Calculated properties

Cu3Al in No. 123
functional: PBE+D3(BJ)
DOS near EF (about ±0.4 eV): 0.292 states/eV per atom

BaGa5 in No. 191
functional: r²SCAN+D3(BJ)
remark: doubtful
DOS near EF (about ±0.4 eV): 0.417 states/eV per atom

MnS in No. 225, point defect Cr_Mn, with 12.5% chromium
functional: PBE
remark: not the ground state
DOS near EF (about ±0.4 eV): 0.555 states/eV per atom
spin polarization P close to the Fermi level: -15.02 %
total spin magnetic moment of the cell: 33.49 μ_B
highest spin magnetic moment among all atomic sites: 4.121 μ_B

RhCoAl2 in No. 123
functional: PBEsol
DOS near EF (about ±0.4 eV): 0.381 states/eV per atom
spin polarization P close to the Fermi level: 9.13 %
Voigt–Reuss–Hill shear modulus: 115.6 GPa
Young's modulus E in the Hill approximation: 291.3 GPa
elastic constant C11: 319.1 GPa
elastic constant C12: 146.2 GPa

TiTaNbC3 in No. 8, point defect V_Nb^{0}, 24-atom supercell at +0.75% (10-10) epitaxial strain
functional: r2SCAN
DOS near EF (about ±0.4 eV): 0.218 states/eV per atom

W3TaS7Se in No. 156, point defect P_S (site 5 of 7), with 4.76% phosphorus
functional: LDA
DOS near EF (about ±0.4 eV): 0.205 states/eV per atom

HfTiSe4 in No. 164, point defect H_i^{0}, cell size N_atoms = 24
functional: LDA
remark: doubtful
DOS near EF (about ±0.4 eV): 0.289 states/eV per atom

HfTa7C5 in R3m
functional: PBE
DOS near EF (about ±0.4 eV): 0.411 states/eV per atom

BaTaO3 in No. 221
functional: revTPSS
DOS near EF (about ±0.4 eV): 0.228 states/eV per atom

Hf2TiCN2 in No. 164
functional: revTPSS
DOS near EF (about ±0.4 eV): 0.327 states/eV per atom

SbAs7 in No. 6
functional: r²SCAN+D3(BJ)
remark: doubtful
DOS near EF (about ±0.4 eV): 0.108 states/eV per atom

AlB2-type NbB2 in No. 191, +1.2% biaxial strain in the (0001) plane
functional: AM05
DOS near EF (about ±0.4 eV): 0.326 states/eV per atom

NbSbI in No. 187
functional: LDA
DOS near EF (about ±0.4 eV): 0.592 states/eV per atom

Nb2SC MAX phase, point defect V_Nb^{0}, cell size N_atoms = 32
functional: TPSS
DOS near EF (about ±0.4 eV): 0.368 states/eV per atom

orthorhombic PdS2
functional: r2SCAN
DOS near EF (about ±0.4 eV): 0.137 states/eV per atom

NbW2MoS8 in No. 25, point defect V_S^{0} (site 4 of 4), cell size N_atoms = 24
functional: GFN1-xTB (tight binding)
DOS near EF (about ±0.4 eV): 0.352 states/eV per atom

Pd, point defect H_i^{0}, cell size N_atoms = 27
functional: PBE
remark: doubtful
DOS near EF (about ±0.4 eV): 1.538 states/eV per atom

TaNbW2CN3 in P4mm
functional: PBE
DOS near EF (about ±0.4 eV): 0.370 states/eV per atom

VCr3C4 in Pmmm, Mn substituting for Cr (site 1 of 2), 1 in 12
functional: PBEsol
remark: doubtful: the cells may differ in a second way, such as a distortion that only some of them made, so their differences needn't come from the stated change
DOS near EF (about ±0.4 eV): 0.792 states/eV per atom
spin polarization P close to the Fermi level: 25.80 %
total spin magnetic moment of the cell: 12.87 μ_B
highest spin magnetic moment among all atomic sites: 2.080 μ_B

ReW3S4Se4 in No. 160
functional: LDA
remark: doubtful
DOS near EF (about ±0.4 eV): 0.289 states/eV per atom

NiAs-type SnCu in P63/mmc, neutral H interstitial, 32-atom cell
functional: PBEsol
DOS near EF (about ±0.4 eV): 0.308 states/eV per atom

BaPtSi3 in I4mm, neutral C interstitial, 25-atom cell
functional: PBE
DOS near EF (about ±0.4 eV): 0.325 states/eV per atom

Ru3IrO8 in No. 47
functional: PBE
DOS near EF (about ±0.4 eV): 0.606 states/eV per atom

InGaB6N4P4 in No. 8
functional: PBEsol
DOS near EF (about ±0.4 eV): 0.111 states/eV per atom